According to r²SCAN, a Ga atom (bonded to 4 O; 2.21 Å from the defect) at interstitial H (charge +1; as a hydroxyl; nearest metals Ga at 2.2 Å, Zn at 2.3 Å, Zn at 2.4 Å, In at 3.1 Å and Ga at 3.1 Å) in InGaZnO<sub>4</sub> in a low-density amorphous state at 4.75 g/cm³ (remark: not checked against measurements; a learned potential made the glass; includes a lasting rearrangement of the glass; without the cell's charged background, about 0.2 eV higher per unit of positive charge; with the core hole its sign may differ) has an initial-state Ga 1s core-level shift (CLS) from the mean Ga binding energy in the defect-free film of 0.47 eV and an initial-state Ga 1s core-level shift (CLS) from the same atom's binding energy in the pristine structure of 0.35 eV.